Task: estimate the DD-PBE0 on HSE06 geometries result for Re on Sn's site in rutile SnO2 (P42/mnm) (charge +2, spin 1/2, about D2h symmetry, nucleus: Sn with 6 O at 2.04 to 2.14 Å, 3.22 Å from the atom with the most spin, mean of 2 alike) (remark: the isotropic part lacks core polarization).
Answer: a_iso(¹¹⁹Sn) -879 MHz and axial component b of the tin-119 hyperfine tensor (A∥ = A_iso + 2b) -22.4 MHz